Simulation summary

| Compound | Space group | Case | Functional | Bandwidth W of the frontier d manifold [eV] | Dominant hopping parameter t for the frontier d bands [eV] | Energy spread of the frontier d-orbital levels [eV] |
|---|---|---|---|---|---|---|
| SrRuO4 | I41/a | bands: r2scan | DFT-r2SCAN | 0.80 | 0.067 | 0.11 |